First-principles data

Calculations on EuBi3O4Cl4 (space group Pmm2) with r2SCAN+rVV10 yield a m*_DOS (electrons) of 4.3 mₑ, an effective density of states in the conduction band at 300 K of 2.3e+20 cm⁻³, a gap to the next-higher conduction band in the same spin channel of 2.91 eV, an energy separation to the opposite-spin conduction band minimum of 2.99 eV, an effective hole mass of 1.7 mₑ and a m*_DOS,h of 3.1 mₑ.
Calculations on LiAgPdF5 (space group C2/c) with r2SCAN meta-GGA yield a m*_DOS (electrons) of 12 mₑ, an effective density of states in the conduction band at 300 K of 1e+21 cm⁻³, a gap to the next-higher conduction band in the same spin channel of 0.28 eV, an effective hole mass of 2.7 mₑ, a m*_DOS,h of 9.3 mₑ and a hole effective density of states (Nv) at 300 K of 7.1e+20 cm⁻³.
With r2SCAN meta-GGA, we obtain for Cs3OsH7 (space group Fmm2) a m*_DOS (electrons) of 0.79 mₑ, an effective density of states in the conduction band at 300 K of 1.8e+19 cm⁻³, an energy separation between the two lowest conduction bands of 0.22 eV, an effective hole mass of 13 mₑ, a m*_DOS,h of 16 mₑ and a hole effective density of states (Nv) at 300 K of 1.6e+21 cm⁻³.
With r2SCAN+U, we obtain for BaNi3(P2O7)2 (space group P2_1/c) a m*_DOS (electrons) of 28 mₑ, an effective density of states in the conduction band at 300 K of 3.8e+21 cm⁻³, a gap to the next-higher conduction band in the same spin channel of 0.00 eV, an effective hole mass of 8.8 mₑ, a m*_DOS,h of 6.6 mₑ and a hole effective density of states (Nv) at 300 K of 4.3e+20 cm⁻³.
Calculations on Sr2Ca2Mn3TiO12 (space group Pm) with r2SCAN+U yield a m*_DOS (electrons) of 1.6 mₑ, an effective density of states in the conduction band at 300 K of 4.9e+19 cm⁻³, a gap to the next-higher conduction band in the same spin channel of 0.00 eV, an effective hole mass of 2.4 mₑ, a m*_DOS,h of 3.4 mₑ and a hole effective density of states (Nv) at 300 K of 1.6e+20 cm⁻³.
Calculations on C11H15NO7S2V (space group P-1) with r2SCAN+rVV10 yield a m*_DOS (electrons) of 6.0 mₑ, an effective density of states in the conduction band at 300 K of 3.7e+20 cm⁻³, a gap to the next-higher conduction band in the same spin channel of 0.02 eV, an energy separation to the opposite-spin conduction band minimum of 0.10 eV, an effective hole mass of 37 mₑ and a m*_DOS,h of 11 mₑ.
With r2SCAN+rVV10, we obtain for CsRb2AgS2 (space group Pnnm) a m*_DOS (electrons) of 0.50 mₑ, an effective density of states in the conduction band at 300 K of 8.9e+18 cm⁻³, an energy separation between the two lowest conduction bands of 0.86 eV, an effective hole mass of 4.2 mₑ, a m*_DOS,h of 13 mₑ and a hole effective density of states (Nv) at 300 K of 1.1e+21 cm⁻³.
Calculations on Ra2Cu(PO4)2 (space group C2/m) with r2SCAN meta-GGA yield a m*_DOS (electrons) of 13 mₑ, an effective density of states in the conduction band at 300 K of 1.2e+21 cm⁻³, a gap to the next-higher conduction band in the same spin channel of 2.35 eV, an effective hole mass of 21 mₑ, a m*_DOS,h of 12 mₑ and a hole effective density of states (Nv) at 300 K of 1e+21 cm⁻³.
With r2SCAN+rVV10, we obtain for Cs2LiInBr6 (space group R-3m) a m*_DOS (electrons) of 0.85 mₑ, an effective density of states in the conduction band at 300 K of 2e+19 cm⁻³, an energy separation between the two lowest conduction bands of 0.25 eV, an effective hole mass of 2.6 mₑ, a m*_DOS,h of 2.3 mₑ and a hole effective density of states (Nv) at 300 K of 9e+19 cm⁻³.
With r2SCAN meta-GGA, we obtain for LaCeBeN3 (space group P2_1/m) a m*_DOS (electrons) of 1.1 mₑ, an effective density of states in the conduction band at 300 K of 3.1e+19 cm⁻³, an energy separation between the two lowest conduction bands of 0.33 eV, an effective hole mass of 1.3 mₑ, a m*_DOS,h of 3.1 mₑ and a hole effective density of states (Nv) at 300 K of 1.4e+20 cm⁻³.
Calculations on Ba2PrUO6 (space group I4/m) with r2SCAN+U yield a m*_DOS (electrons) of 5.0 mₑ, an effective density of states in the conduction band at 300 K of 2.8e+20 cm⁻³, a gap to the next-higher conduction band in the same spin channel of 0.08 eV, a m*_DOS,h of 34 mₑ, a hole effective density of states (Nv) at 300 K of 5e+21 cm⁻³ and a valence-band separation Ev1 − Ev2 within the VBM spin channel of 1.39 eV.
Calculations on Sm3NbO4S3 (space group Pna2_1) with r2SCAN meta-GGA yield a m*_DOS (electrons) of 15 mₑ, an effective density of states in the conduction band at 300 K of 1.4e+21 cm⁻³, an energy separation between the two lowest conduction bands of 0.00 eV, an effective hole mass of 1.4 mₑ, a m*_DOS,h of 2.2 mₑ and a hole effective density of states (Nv) at 300 K of 8.4e+19 cm⁻³.